DFT results

InGaZnO4 in a low-density amorphous state at 5.53 g/cm³, Ga atom (bonded to 4 O; 3.43 Å from the defect) at interstitial H (charge -1; as H on metal; nearest metals Ga at 1.5 Å, Ga at 2.5 Å, Zn at 2.8 Å, Ga at 3.3 Å and Ga at 3.4 Å)
functional: LAK on r2SCAN geometries
remark: such values missed their lab check; a learned potential made the glass; usually not the lowest form at this charge; includes a lasting rearrangement of the glass
quadrupole coupling C_Q of ⁷¹Ga: 15.7 MHz